Simulation summary

Formula  Space group  Case  Functional  Remark  Result  measured
Cs2PbGeBr6  P21/m, #11  -  DFT (r2SCAN)  -  enthalpy of formation -1.34 eV/atom  -
TlTe  Fm-3m, #225  -  r2SCAN+rVV10  -  crystal density 8.69 g/cm³; cohesive energy (E_coh) 2.65 eV/atom; DOS(EF) 0.501 per eV per atom  TlTe (tetragonal, I4/mcm): density 8.42 g/cm³
KBi(IO3)4  P21212, #18  -  r2SCAN+rVV10  -  volume per atom 15.2 Å³/atom  -
Ca2YO3  C2/m, #12  -  r2SCAN, for the best-conducting or the mean polarisation  -  photon energy for an interband contribution of 1 to the imaginary permittivity (light polarized along the best-conducting direction or polarization-averaged) 5.69 eV; energy of the first plasmon for the polarisation of highest conductivity or averaged over polarisations 2.55 eV  -
Ca2Mn2AuP3  P3m1, #156  -  r2SCAN+rVV10  -  volume per atom 19.9 Å³/atom  -
SrCaSi  Pnma, #62  -  hybrid DFT (HSE06)  -  theoretical lowest direct bandgap 0.84 eV  -
Pb2PoSe  R-3m, #166  -  DFT (r2SCAN)  -  net magnetic moment μ 0.00 Bohr magnetons per atom  -
Zr5Ge3C  P63/mcm, #193  -  PBEsol, at 300 K with vibrations  -  PBEsol volume at 300 K including vibrational effects 17.44 Å³/atom  -
LiBaP  P63/mmc  -  r2SCAN+rVV10, averaged at 300 K  -  average hole effective mass 0.59 m_0  -
YRhSn2  Cmcm, #63  -  DFT (r2SCAN)  -  volume per atom 21.7 Å³/atom  -
Zr4C3N  Pm-3m  -  DFT (r2SCAN)  -  volume per atom 12.8 Å³/atom  -
wulfenite (PbMoO4)  I41/a  -  DFT (r2SCAN)  -  high-frequency relative permittivity 4.91; frequency of the softest optical mode at the Brillouin-zone center 60 cm^-1; highest Γ-point phonon frequency including LO–TO splitting 893 cm^-1  -
Ru2TaSn  I4/mmm, #139  -  DFT (r2SCAN)  the magnetic order is undecided  largest atom-resolved magnetic moment 0.58 Bohr magnetons; saturation magnetization 0.00 T; magnitude of the spin polarisation of the Fermi-level density of states 0.0 %; magnetic energy difference ΔE = E_other − EFM (lowest-energy other order) -3 meV per magnetic atom  -
KCuO2  Cmcm, #63  -  hybrid DFT (HSE06)  -  enthalpy of formation -0.97 eV/atom  -
Cs2GeCl4  Fmm2  -  r2SCAN+rVV10  without LO-TO splitting  highest phonon wavenumber at q = 0 (without LO–TO splitting) 209 cm^-1  -
PbMgTeO6  P312, #149  element: Te  PBEsol, harmonic  -  lowest zone-centre optic phonon wavenumber calculated with PBEsol (negative when imaginary) 109 cm^-1; highest Γ-point phonon frequency without LO-TO splitting (PBEsol) 667 cm^-1; PBEsol frequency of the softest cell-doubling mode (negative values denote imaginary modes) 67 cm^-1; GGA-PBEsol frequency of the leading phonon instability (negative, 0 if absent) 0 cm^-1; maximum lattice vibrational frequency at the PBEsol level 688 cm^-1; average phonon wavenumber in GGA-PBEsol 365 cm^-1  -
Li2CaAu4  I4/mmm, #139  -  DFT (r2SCAN)  -  net magnetic moment μ 0.00 Bohr magnetons per atom  -
LiCu3Ti5O6  I4mm, #107  -  DFT (r2SCAN)  the magnetic order is undecided  net magnetic moment μ 0.00 Bohr magnetons per atom  -
KAg2PS4  I-42m  -  r2SCAN+rVV10  -  maximum eigenvalue of the hole effective-mass tensor 0.64 m_0; energy separation between the highest and second-highest valence bands at the VBM k-point 1.16 eV; minimum vertical separation between the two lowest conduction bands near the CBM 1.72 eV; smallest energy separation to the next band among states near the valence band maximum 1.01 eV  -
Al(SCN)Cl2  Pmc21, #26  -  r2SCAN+rVV10  -  static εr 6.0  -
Cs2PdI2Br4  I4/mmm, #139  -  r2SCAN+rVV10  -  frequency of the softest optical mode at the Brillouin-zone center 29 cm^-1; maximum phonon frequency ω_max at the Gamma point (no NAC) 254 cm^-1  -
BaHgO2  P21212, #18  -  r2SCAN+rVV10  -  crystal density 7.87 g/cm³; cohesive energy (E_coh) 3.94 eV/atom  -
CaY2Te4  P2/m, #10  -  hybrid DFT (HSE06)  -  theoretical band-gap energy 1.22 eV  -
InGa5B2O12  P21/m, #11  -  DFT (r2SCAN)  -  crystal density 5.87 g/cm³; energy above the convex hull of competing phases 44 meV atom⁻¹; cohesive energy (E_coh) 5.31 eV/atom  -
MgGa2Te4  I-42m, #121  -  r2SCAN+rVV10  -  net magnetic moment μ 0.00 Bohr magnetons per atom  -
cubic perovskite CsCdF3  Pm-3m, #221  gap: HSE06, wavelength: 589, thickness: 500  an independent-particle absorption spectrum (r2SCAN, shifted to HSE06's gap)  on HSE06's gap  absorption coefficient at 589 nm 0.00 per μm; photovoltaic efficiency limit for an absorber thickness of 500 nm 0.0 %; RI at 589 nm 1.58; birefringence (λ = 589 nm) 0.000; V-number 72.5  -
LiPO3  Cc, #9  -  r2SCAN+rVV10  without LO-TO splitting  highest phonon wavenumber at q = 0 (without LO–TO splitting) 1269 cm^-1  -
Rb2H2TeSe  Pm, #6  -  r2SCAN+rVV10  -  pressure dependence of the mean index of refraction d⟨n⟩/dP 60.05 10⁻³ per GPa; maximum stress-optic coefficient 41.7 per TPa; maximum acousto-optic figure of merit M2 for longitudinal waves 177.98 10⁻¹⁵ s³/kg; maximum n⁷p²/(ρv) for Brillouin scattering 1694.7 10⁻⁹ m² s/kg  -
CaAuIn2  Cmcm, #63  -  DFT (r2SCAN)  -  crystal density 8.19 g/cm³; energy above the convex hull of competing phases -21 meV atom⁻¹; cohesive energy (E_coh) 3.21 eV/atom; DOS(EF) 0.27 per eV per atom  -
LaYBi2  R-3m  -  r2SCAN+rVV10  -  net magnetic moment μ 0.00 Bohr magnetons per atom  -
AgAu3Bi2  R-3m, #166  -  DFT (r2SCAN)  -  crystal density 14.33 g/cm³; energy above the convex hull of competing phases 59 meV atom⁻¹; cohesive energy (E_coh) 2.93 eV/atom; DOS(EF) 0.23 per eV per atom  -
TlBi(IO3)4  Cc  -  hybrid DFT (HSE06)  -  theoretical band-gap energy 3.72 eV  -